Calculated properties

Task: estimate the SCAN result for alpha-Mg (remark: without LO-TO splitting).
Answer: highest phonon wavenumber at q = 0 (without LO–TO splitting) 241 cm⁻¹
Measurements on it find a highest zone-centre phonon of 7.23 THz (hcp, 290 K, Γ3+ mode, from force-constant fit to measured phonon data).